Formula	Case	Theory	Average distance between the defect P atom and 4 neighboring O atoms [Å]	Average distance between the defect B atom and 4 neighboring O atoms [Å]
hafnon (hafnium(IV) silicate)	defect pair of a P atom occupying a Si lattice site and a B atom occupying a Si lattice site, defect charge 0, Cs point symmetry	HSE06 at r2SCAN's lattice	1.538	1.509